Calculated properties

Crystal	Space group	Case	measured	Method	Remark	Result
Zn3InAlSe6	R3, #146	(0001)-plane biaxial strain: -1.5%	-	HSE06 hybrid DFT	-	lattice parameter along the a axis 6.871 Å; c-axis lattice parameter 19.77 Å; density 5.004 g/cm³; ⟨dNN⟩ 2.419 Å; min. Zn–1NN distance 2.380 Å; maximum distance from Zn to its first-shell neighbors 2.511 Å
Cu2ZnSiS4	Pc	-3% biaxial strain in the (001) plane	-	GGA-PBEsol	-	average electron effective mass 0.29 m_0
Zr2HfS2Se4	P3m1, #156	-	-	PBEsol0	-	calculated minimum direct band gap 2.359 eV; median energy of optical transitions 5.488 eV
hcp Mg	-	(0001)-plane biaxial strain: +2%	unstrained Mg (hcp, P63/mmc): highest zone-centre phonon 7.23 THz (290 K, Γ3+ mode, from force-constant fit to measured phonon data)	r2SCAN meta-GGA	doubtful: the k-mesh, or the interpolation on it, may be too coarse; without LO-TO splitting	top zone-centre optical mode 262 1/cm
Zr3NbCN3	Amm2, #38	-	-	HSE06 hybrid DFT	-	B0 274 GPa
He	Fm-3m, #225	under an applied pressure of 4.5 GPa	-	r²SCAN+D3(BJ)	-	average electron effective mass 0.83 m_0
Y2RuZnC	P4/mmm, #123	(100)-plane biaxial strain: +2%	-	GGA-PBEsol	-	average volume per atom 19.1 Å³ per atom
SmTeF	P4/nmm, #129	-	-	SevenNet-l3i5 (machine-learned potential)	-	average volume per atom 22.1 Å³ per atom